First-principles data

When a surface Ir atom (bonded to 9 Ir, and to Cl and Ta of the adsorbate; 0.1 Å above the adsorbate-free surface's top heavy atom; one of 2 alike) beside intact adsorbed TaCl5 on bare Ir(111) (coverage 0.98 per nm²) is calculated with PBEsol ΔSCF on r2SCAN+rVV10 geometries (remark: its lab check passed, but had no case like this), the Ir 4f7/2 XPS peak position on a Fermi-referenced binding-energy scale calibrated with one measured line is 60.56 eV and the XPS chemical shift of Ir 4f7/2 from the substrate component is -0.24 eV.